Simulation summary

According to PBEsol on r2SCAN+rVV10 geometries, a free-standing (010) slab of polar orthorhombic (Pca21) Hf₀.₅Zr₀.₅O₂ with 3 cation layers (polar c axis, layer-by-layer Hf/Zr ordering, no adsorbates) (remark: not checked against measurements; it may have no barrier to the lower form; only metastable) has a surface formation energy (mean of both faces) of 2.1 J m-2, an E − E(bulk monoclinic P21/c) of 1238.1 meV per cation and a magnitude of the vacuum-level step across the film of 0.18 eV. At the HISS level, interstitial hydrogen (Hᵢ) in sapphire (aluminum oxide) (overall spin moment 1 μB when the defect charge is 0, 0 μB when it is -1) (remark: one charge is never the lowest (negative U); such barriers missed their lab check, and real ones can be far lower) shows a classical barrier for electron capture at charge state 0 (configuration-coordinate diagram) of 0.19 eV, a Marcus-theory energy barrier to electron capture, initial charge 0 of 0.13 eV and a Marcus barrier for hole capture in charge state -1 of 0.77 eV. According to DFT (r2SCAN), the V_Ni–N complex in trinickel silicide (Ni₃Si) (space group Pm-3m, no. 221) (nearest neighbors of N: 5 Ni) (remark: rough, from a coarse k-mesh) has a defect relaxation volume of 5.6 Å^3. At the r2SCAN + Boltzmann transport with electron-phonon scattering level, tungsten diphosphide (WP₂) (space group C2/m, no. 12) (b < c < a) (remark: this method missed its lab check) shows a phonon-limited electrical resistivity at 295 K from the direction-averaged conductivity of 48.9 micro-ohm cm and a λ_mfp at 295 K, from ρλ/ρ_e-ph of 5.23 nm.